Simulation summary

At the ωB97M-V/SMD//B3LYP-D4 with no outer waters level, [Mo(C3H2O4)(H2O)4]+ in water (octahedral, quartet, ligand bound by 2 carboxyl O; ligand, in any protonation state: malonate) shows a WBI(Mo–O_carboxyl) of 0.51, a lowest Mo–O(H2O) WBI of 0.31 and a largest Mo–O(water) Wiberg bond index of 0.35.